compound & case & method & remark & result \\
\hline
elementary step RhF* + H* ⟶ Rh* + HF* on Al/Rh-terminated RhAl(110) & - & optB88-vdW//rev-vdW-DF2 & this method puts whole depositions too far uphill & reaction energy with each species adsorbed separately 0.51 eV \\
(110)-oriented silicon terminated with one hydrogen per topmost surface atom & reaction Si2H6 → SiH2(SiH3)* + H* (opening one of the surface's Si-Si bonds), 1.25 nm² cell & HSE06-D3(BJ)//r2SCAN+rVV10 & not checked against measurements & energy of the adsorbed products relative to the separated reactants 0.57 eV \\